Computed values

crystal  case  method  remark  result
the reaction CH2NH2* → CHNH2* + H* on Si-terminated hexagonal MoSi2(10-11)  -  harmonic transition-state theory on r²SCAN+rVV10//rev-vdW-DF2  the same calculation in rev-vdW-DF2 missed its lab check on barriers; the surface itself rearranges  log₁₀ of the forward rate constant kf (s⁻¹) at 200 °C 5.2; log₁₀ of the forward rate constant kf (s⁻¹) at 300 °C 6.6; log₁₀ of the forward rate constant kf (s⁻¹) at 400 °C 7.5
the reaction Ti(N(CH3)2)3Cp(NH)* → Ti(N(CH3)2)2Cp(NH)* + N(CH3)2* on N/Ti-terminated TiN(100)  -  harmonic transition-state theory on rev-vdW-DF2  this method missed its lab check on barriers  log₁₀ of the forward rate constant kf (s⁻¹) at 200 °C 12.6; log₁₀ of the forward rate constant kf (s⁻¹) at 300 °C 12.6; log₁₀ of the forward rate constant kf (s⁻¹) at 400 °C 12.6; log10 of the reverse rate constant in s⁻¹ at 300 °C, per site at unit coverages -1.6
transfer of one hydrogen atom from adsorbed CH3CH(CH3)CH3 to the Mo/N-terminated β-Mo2N(001) surface to leave adsorbed CH3C(CH3)CH3  -  harmonic transition-state theory on rev-vdW-DF2  this method missed its lab check on barriers  log₁₀ of the forward rate constant kf (s⁻¹) at 200 °C 4.2; log₁₀ of the forward rate constant kf (s⁻¹) at 300 °C 5.6; log₁₀ of the forward rate constant kf (s⁻¹) at 400 °C 6.6; log10 of the reverse rate constant in s⁻¹ at 300 °C, per site at unit coverages 4.7; base-10 logarithm of the reactive sticking coefficient at 300 °C -5.4
Al(CH2CHCH2)Cl(a) → Al(CH2CHCH2)(a) + Cl(a) on IrAl(110)-Al/Ir  -  harmonic transition-state theory on r²SCAN+rVV10//rev-vdW-DF2  the same calculation in rev-vdW-DF2 missed its lab check on barriers  log₁₀ of the forward rate constant kf (s⁻¹) at 200 °C 2.6; log₁₀ of the forward rate constant kf (s⁻¹) at 300 °C 4.6; log₁₀ of the forward rate constant kf (s⁻¹) at 400 °C 6.0; log10 of the reverse rate constant in s⁻¹ at 300 °C, per site at unit coverages 11.8
dissociation of adsorbed CO2 into adsorbed CO and O on Ni(111)  -  harmonic transition-state theory on optB88-vdW//rev-vdW-DF2  the same calculation in rev-vdW-DF2 missed its lab check on barriers  log₁₀ of the forward rate constant kf (s⁻¹) at 200 °C 5.8; log₁₀ of the forward rate constant kf (s⁻¹) at 300 °C 6.7; log₁₀ of the forward rate constant kf (s⁻¹) at 400 °C 7.3; log10 of the reverse rate constant in s⁻¹ at 300 °C, per site at unit coverages -0.8; base-10 logarithm of the reactive sticking coefficient at 300 °C -5.5
scission of chemisorbed SiHF2 into adsorbed SiF2 and adsorbed H on CsCl-type RuSi(110) with Ru/Si termination  -  harmonic transition-state theory on optB88-vdW//rev-vdW-DF2  the same calculation in rev-vdW-DF2 missed its lab check on barriers  log₁₀ of the forward rate constant kf (s⁻¹) at 200 °C 8.9; log₁₀ of the forward rate constant kf (s⁻¹) at 300 °C 9.7; log₁₀ of the forward rate constant kf (s⁻¹) at 400 °C 10.4; log10 of the reverse rate constant in s⁻¹ at 300 °C, per site at unit coverages 10.5
the reaction MoH* → Mo* + H* on Si-terminated Mo3Si(110)  -  harmonic transition-state theory on RPBE//rev-vdW-DF2  -  log₁₀ of the forward rate constant kf (s⁻¹) at 200 °C 8.5; log₁₀ of the forward rate constant kf (s⁻¹) at 300 °C 9.4; log₁₀ of the forward rate constant kf (s⁻¹) at 400 °C 10.0; log10 of the reverse rate constant in s⁻¹ at 300 °C, per site at unit coverages 12.4
the reaction CH3C(CH3)OH* → CH3C(CH2)OH* + H* on Ru(0001)  -  harmonic transition-state theory on rev-vdW-DF2  this method missed its lab check on barriers  log₁₀ of the forward rate constant kf (s⁻¹) at 200 °C 9.2; log₁₀ of the forward rate constant kf (s⁻¹) at 300 °C 9.9; log₁₀ of the forward rate constant kf (s⁻¹) at 400 °C 10.4; log10 of the reverse rate constant in s⁻¹ at 300 °C, per site at unit coverages 4.3
dissociation of adsorbed CH3CH2C(O)CHCHCCHCH into adsorbed CH3CH2C(O)CCHCCHCH and H on Mo(110)  -  harmonic transition-state theory on RPBE//rev-vdW-DF2  -  log₁₀ of the forward rate constant kf (s⁻¹) at 200 °C 10.5; log₁₀ of the forward rate constant kf (s⁻¹) at 300 °C 11.0; log₁₀ of the forward rate constant kf (s⁻¹) at 400 °C 11.4; log10 of the reverse rate constant in s⁻¹ at 300 °C, per site at unit coverages 5.2
the reaction SiCl2I* → SiCl2* + I* on Co/Si-terminated CoSi(100)  -  harmonic transition-state theory on rev-vdW-DF2  this method missed its lab check on barriers  log₁₀ of the forward rate constant kf (s⁻¹) at 200 °C 11.1; log₁₀ of the forward rate constant kf (s⁻¹) at 300 °C 11.4; log₁₀ of the forward rate constant kf (s⁻¹) at 400 °C 11.6; log10 of the reverse rate constant in s⁻¹ at 300 °C, per site at unit coverages 11.8
NH3* → NH2* + H* on Cp-precovered Rh(111) (1.9 Cp/nm²)  1.57 nm² surface supercell  harmonic transition-state theory on optB88-vdW//rev-vdW-DF2  the same calculation in rev-vdW-DF2 missed its lab check on clean surfaces' barriers  log₁₀ of the forward rate constant kf (s⁻¹) at 200 °C 1.4; log₁₀ of the forward rate constant kf (s⁻¹) at 300 °C 3.4; log₁₀ of the forward rate constant kf (s⁻¹) at 400 °C 4.8; log10 of the reverse rate constant in s⁻¹ at 300 °C, per site at unit coverages 4.4; log10 of the unblocked reaction probability per gas-surface encounter at 300 °C (no blocking by the layer) -4.8
the reaction C2H5* → CH3* + CH2* on W(110)  -  harmonic transition-state theory on r²SCAN+rVV10//rev-vdW-DF2  the same calculation in rev-vdW-DF2 missed its lab check on barriers  log₁₀ of the forward rate constant kf (s⁻¹) at 200 °C 1.3; log₁₀ of the forward rate constant kf (s⁻¹) at 300 °C 3.5; log₁₀ of the forward rate constant kf (s⁻¹) at 400 °C 5.1; log10 of the reverse rate constant in s⁻¹ at 300 °C, per site at unit coverages -4.3
SiCl2N(CH3)2(ads) → SiClN(CH3)2(ads) + Cl(ads) on Si-terminated CoSi2(111)  -  harmonic transition-state theory on r²SCAN+rVV10//rev-vdW-DF2  the same calculation in rev-vdW-DF2 missed its lab check on barriers  log₁₀ of the forward rate constant kf (s⁻¹) at 200 °C 7.3; log₁₀ of the forward rate constant kf (s⁻¹) at 300 °C 8.3; log₁₀ of the forward rate constant kf (s⁻¹) at 400 °C 9.1; log10 of the reverse rate constant in s⁻¹ at 300 °C, per site at unit coverages 9.7
CH2CCC* dissociation to CH2C* + C2* on Si-precovered NiSi(111) (Ni/Si termination, 13.0 Si adatoms nm⁻²)  1.16 nm² surface supercell  harmonic transition-state theory on rev-vdW-DF2  this method missed its lab check on clean surfaces' barriers; the surface itself rearranges  log₁₀ of the forward rate constant kf (s⁻¹) at 200 °C -1.6; log₁₀ of the forward rate constant kf (s⁻¹) at 300 °C 1.1; log₁₀ of the forward rate constant kf (s⁻¹) at 400 °C 3.1; log10 of the reverse rate constant in s⁻¹ at 300 °C, per site at unit coverages 3.6
IrF* → Ir* + F* on the Si-terminated IrSi(011) surface (b < a < c setting)  -  harmonic transition-state theory on rev-vdW-DF2  this method missed its lab check on barriers; the saddle has no imaginary mode on a rigid slab; an earlier saddle may be higher  log₁₀ of the forward rate constant kf (s⁻¹) at 200 °C 6.4; log₁₀ of the forward rate constant kf (s⁻¹) at 300 °C 7.3; log₁₀ of the forward rate constant kf (s⁻¹) at 400 °C 8.0; log10 of the reverse rate constant in s⁻¹ at 300 °C, per site at unit coverages -1.2
SiClCH3(ads) → CH3(ads) + SiCl(ads) on C49-TiSi2(021) (Si termination, a < c < b)  -  harmonic transition-state theory on rev-vdW-DF2  this method missed its lab check on barriers  log₁₀ of the forward rate constant kf (s⁻¹) at 200 °C 0.4; log₁₀ of the forward rate constant kf (s⁻¹) at 300 °C 2.5; log₁₀ of the forward rate constant kf (s⁻¹) at 400 °C 3.9; log10 of the reverse rate constant in s⁻¹ at 300 °C, per site at unit coverages -1.4
CHCHCHCCH(ads) → CHCHCH(ads) + CHC(ads) on RhSi(011) with Si termination, MnP structure type, axes b < a < c  -  harmonic transition-state theory on rev-vdW-DF2  this method missed its lab check on barriers  log₁₀ of the forward rate constant kf (s⁻¹) at 200 °C -0.4; log₁₀ of the forward rate constant kf (s⁻¹) at 300 °C 2.1; log₁₀ of the forward rate constant kf (s⁻¹) at 400 °C 3.8; log10 of the reverse rate constant in s⁻¹ at 300 °C, per site at unit coverages 3.2
surface step NH* + O* → OH* + N* over Si-terminated Mo5Si3(110)  -  harmonic transition-state theory on r²SCAN+rVV10//rev-vdW-DF2  the same calculation in rev-vdW-DF2 missed its lab check on barriers  log10(kf/s⁻¹) at 200 °C, per site at unit coverages -7.2; log10(kf/s⁻¹) at 300 °C, per site at unit coverages -3.6; log10(kf/s⁻¹) at 400 °C, per site at unit coverages -1.0; log10 of the reverse rate constant in s⁻¹ at 300 °C, per site at unit coverages 4.7
elementary step CH3CH(CH2)NC(CH3)NCH(CH3)CH3* + O* → CH3CH(CH)NC(CH3)NCH(CH3)CH3* + OH* on Co(0001)  -  harmonic transition-state theory on RPBE//rev-vdW-DF2  -  log10(kf/s⁻¹) at 200 °C, per site at unit coverages 1.4; log10(kf/s⁻¹) at 300 °C, per site at unit coverages 3.5; log10(kf/s⁻¹) at 400 °C, per site at unit coverages 5.0; log10 of the reverse rate constant in s⁻¹ at 300 °C, per site at unit coverages 3.2
*Ta(CH3)2Cl2 → *Ta(CH3)Cl2 + *CH3 on the Si-terminated (10-12) facet of TaSi2  -  harmonic transition-state theory on rev-vdW-DF2  this method missed its lab check on barriers; the surface itself rearranges; the saddle has no imaginary mode on a rigid slab; the saddle is mainly another motion than the bond's breaking  log₁₀ of the forward rate constant kf (s⁻¹) at 200 °C 9.8; log₁₀ of the forward rate constant kf (s⁻¹) at 300 °C 10.3; log₁₀ of the forward rate constant kf (s⁻¹) at 400 °C 10.7; log10 of the reverse rate constant in s⁻¹ at 300 °C, per site at unit coverages -0.8
reaction Ni(EtCp)2* + H* → Ni(EtCp)* + EtCpH* on Al/Ni-terminated NiAl(110)  EtCpH: 1-ethylcyclopentadiene  harmonic transition-state theory on RPBE//rev-vdW-DF2  the path may rise further; only an estimate, as no saddle converged  log10(kf/s⁻¹) at 200 °C, per site at unit coverages -1.4; log10(kf/s⁻¹) at 300 °C, per site at unit coverages 1.2; log10(kf/s⁻¹) at 400 °C, per site at unit coverages 3.1; log10 of the reverse rate constant in s⁻¹ at 300 °C, per site at unit coverages -4.6
CH3CHC(a) → CH2CHC(a) + H(a) on Al3Sc(111)-Al/Sc  -  harmonic transition-state theory on optB88-vdW//rev-vdW-DF2  the same calculation in rev-vdW-DF2 missed its lab check on barriers  log₁₀ of the forward rate constant kf (s⁻¹) at 200 °C 5.5; log₁₀ of the forward rate constant kf (s⁻¹) at 300 °C 6.7; log₁₀ of the forward rate constant kf (s⁻¹) at 400 °C 7.5; log10 of the reverse rate constant in s⁻¹ at 300 °C, per site at unit coverages 8.7
the reaction NH3* → NH2* + H* on Si-terminated ZrSi2(021) (axes c < a < b)  -  harmonic transition-state theory on r²SCAN+rVV10//rev-vdW-DF2  the same calculation in rev-vdW-DF2 missed its lab check on barriers  log₁₀ of the forward rate constant kf (s⁻¹) at 200 °C 5.2; log₁₀ of the forward rate constant kf (s⁻¹) at 300 °C 6.5; log₁₀ of the forward rate constant kf (s⁻¹) at 400 °C 7.4; log10 of the reverse rate constant in s⁻¹ at 300 °C, per site at unit coverages -4.9; base-10 logarithm of the reactive sticking coefficient at 300 °C -1.2
the reaction TiCpCl3* + Al(CH3)3* → Al(CH3)3Cl* + TiCpCl2* on Al-terminated γ-TiAl(110)  -  harmonic transition-state theory on r²SCAN+rVV10//rev-vdW-DF2  the same calculation in rev-vdW-DF2 missed its lab check on barriers; the energy of spin polarization is rev-vdW-DF2's; only an estimate, as no saddle converged; the slab's lower magnetic state isn't used  log10(kf/s⁻¹) at 200 °C, per site at unit coverages 7.6; log10(kf/s⁻¹) at 300 °C, per site at unit coverages 8.2; log10(kf/s⁻¹) at 400 °C, per site at unit coverages 8.6; log10 of the reverse rate constant in s⁻¹ at 300 °C, per site at unit coverages 3.8
reaction Ir(EtCp)(cod)* + O* → Ir(EtCp)* + cyclo[CH(O)CH2CH2CHCHCH2CH2CH]* on Ir(111)  cod: 1,5-cyclooctadiene  harmonic transition-state theory on rev-vdW-DF2  this method missed its lab check on barriers; the path may rise further; only an estimate, as no saddle converged  log10(kf/s⁻¹) at 200 °C, per site at unit coverages 9.2; log10(kf/s⁻¹) at 300 °C, per site at unit coverages 9.6; log10(kf/s⁻¹) at 400 °C, per site at unit coverages 9.9; log10 of the reverse rate constant in s⁻¹ at 300 °C, per site at unit coverages -7.3
SiBrI3(ads) → SiBrI2(ads) + I(ads) on Si-terminated NbSi2(10-12)  -  harmonic transition-state theory on RPBE//rev-vdW-DF2  it probably has a faster way to split; the reactant is unbound in this method, so this means little  log₁₀ of the forward rate constant kf (s⁻¹) at 200 °C 12.1; log₁₀ of the forward rate constant kf (s⁻¹) at 300 °C 12.1; log₁₀ of the forward rate constant kf (s⁻¹) at 400 °C 12.2
HCHO(ads) → CH2(ads) + O(ads) on Al-terminated RuAl(100)  -  harmonic transition-state theory on RPBE//rev-vdW-DF2  -  log₁₀ of the forward rate constant kf (s⁻¹) at 200 °C 3.4; log₁₀ of the forward rate constant kf (s⁻¹) at 300 °C 5.1; log₁₀ of the forward rate constant kf (s⁻¹) at 400 °C 6.3; log10 of the reverse rate constant in s⁻¹ at 300 °C, per site at unit coverages 0.8; base-10 logarithm of the reactive sticking coefficient at 300 °C -0.2
Al(C2H5)2F* → Al(C2H5)F* + C2H5* on Al/Rh-terminated RhAl(110)  -  harmonic transition-state theory on r²SCAN+rVV10//rev-vdW-DF2  the same calculation in rev-vdW-DF2 missed its lab check on barriers  log₁₀ of the forward rate constant kf (s⁻¹) at 200 °C 11.9; log₁₀ of the forward rate constant kf (s⁻¹) at 300 °C 12.1; log₁₀ of the forward rate constant kf (s⁻¹) at 400 °C 12.3; log10 of the reverse rate constant in s⁻¹ at 300 °C, per site at unit coverages 10.7; base-10 logarithm of the reactive sticking coefficient at 300 °C 0.0
the reaction Pt(Cp)* → Pt(cyclo[CCHCHCHCH])* + H* on Si-terminated PtSi(011) (axes b < a < c)  -  harmonic transition-state theory on RPBE//rev-vdW-DF2  the barrier may be too low, as DFT didn't follow the whole path  log₁₀ of the forward rate constant kf (s⁻¹) at 200 °C 6.0; log₁₀ of the forward rate constant kf (s⁻¹) at 300 °C 7.4; log₁₀ of the forward rate constant kf (s⁻¹) at 400 °C 8.3; log10 of the reverse rate constant in s⁻¹ at 300 °C, per site at unit coverages 4.7
CH3NH2* → CH2NH2* + H* on the Sc/Si-terminated ScSi(010) surface (lattice constants c < a < b)  -  harmonic transition-state theory on RPBE//rev-vdW-DF2  the program warned about an electronic state  log₁₀ of the forward rate constant kf (s⁻¹) at 200 °C -1.3; log₁₀ of the forward rate constant kf (s⁻¹) at 300 °C 1.0; log₁₀ of the forward rate constant kf (s⁻¹) at 400 °C 2.6